Computed values

Formula, Case, Method, Remark, Result
O-site N dopant in a-InGaZnO4 (3 K/ps quench), "at an O site originally bonded to Ga at 1.84 Å, In at 2.06 Å, In at 2.12 Å", HSE, "a learned potential made the glass; not checked against measurements, and a related check on crystals missed; one site in one model", "O vacancy filling energy relative to ½N2 (q = 0 empty, q = -1 filled, EF at the CBM, negative if exothermic) 0.07 eV; O vacancy filling energy relative to ½N2 (q = +2 empty, q = -1 filled, EF at the CBM, negative if exothermic) -0.06 eV"
one F atom replacing one O atom in amorphous In-Ga-Zn oxide (In:Ga:Zn atomic ratio 1:4:1), "at an O site originally bonded to Ga at 1.81 Å, Ga at 1.93 Å, Ga at 1.94 Å", HSE, a learned potential made the glass; not checked against measurements; one site in one model, "O vacancy filling energy relative to ½F2 (q = 0 empty, q = +1 filled, EF at the CBM, negative if exothermic) -4.29 eV; O vacancy filling energy relative to ½F2 (q = +2 empty, q = +1 filled, EF at the CBM, negative if exothermic) -5.25 eV"